compound  system  method  remark  energy with respect to the mean of the two adjacent charge states (positive means this state is never stable) [eV]
amorphous In-Ga-Zn-O (In:Ga:Zn = 5:1:6)  O vacancy (charge +1; the missing O was bonded to 1 In, 1 Ga and 2 Zn; nearest metals Ga at 1.9 Å, In at 2.0 Å, Zn at 2.0 Å, Zn at 2.8 Å and Zn at 2.9 Å)  HSE06  not checked against measurements; a learned potential made the glass; it may ionize in a larger cell  0.05
low-density a-InGaZnO4 (ρ = 4.75 g/cm³)  O vacancy (charge +1; the missing O was bonded to 1 In, 1 Ga and 1 Zn; nearest metals In at 1.7 Å, Zn at 1.9 Å, Ga at 2.7 Å, Zn at 2.9 Å and Zn at 3.6 Å)  HSE06  not checked against measurements; a learned potential made the glass  0.07
non-crystalline Ga-Zn oxide of metal composition Ga:Zn = 1:1  O vacancy (charge +1; the missing O was bonded to 2 Ga and 1 Zn; nearest metals Ga at 1.8 Å, Ga at 1.9 Å, Zn at 2.6 Å, Ga at 3.5 Å and Ga at 3.8 Å)  HSE06  not checked against measurements; a learned potential made the glass  1.02
amorphous In-Ga-Zn-O (In:Ga:Zn = 4:2:3)  O vacancy (charge +1; the missing O was bonded to 1 In, 1 Ga and 2 Zn; nearest metals Ga at 1.9 Å, Zn at 2.2 Å, Zn at 2.2 Å, In at 2.9 Å and Ga at 3.2 Å)  HSE06  not checked against measurements; a learned potential made the glass  0.71